Ga at the hcp Ru Σ7 (21-30)[0001] symmetric tilt GB, 0.61 nm² per solute atom by GGA-PBEsol (remark: the same calculation in r2SCAN missed its lab check) -> segregation energy from a substitutional site in bulk Ru (negative if bound) (most stable site) -0.96 eV